DFT results

At the vdW-DF2 level, Hf3Nb2Mo3C4 [P3m1] shows a DOS near E_F (about ±0.4 eV) of 0.729 states/eV per atom.
At the r2SCAN+SOC level, a neutral Sb vacancy in Zr5RuSb3 [P63/mcm] (36-atom cell) shows a DOS near E_F (about ±0.4 eV) of 0.727 states/eV per atom.
According to r2SCAN+rVV10, Pd3Te4 [I41/amd] has a DOS near E_F (about ±0.4 eV) of 0.526 states/eV per atom.
According to vdW-DF-C09, LaYRu2Zn [Cm] has a DOS near E_F (about ±0.4 eV) of 0.822 states/eV per atom.
At the r2SCAN level, Cd substituting for Mg in Mg2Rh2Al [P4/mbm] (1 in 12) shows a DOS near E_F (about ±0.4 eV) of 0.250 states/eV per atom.
According to optPBE-vdW, Rh2Cu [P-3m1] has a DOS near E_F (about ±0.4 eV) of 1.210 states/eV per atom.
According to r2SCAN+rVV10, TaMo3Se8 [Pmm2] has a DOS near E_F (about ±0.4 eV) of 0.296 states/eV per atom.
According to r2SCAN, a substitutional bismuth impurity at the tantalum site (BiTa) in Ta2Co [I4/mcm] (1 out of 16) has a DOS near E_F (about ±0.4 eV) of 0.888 states/eV per atom.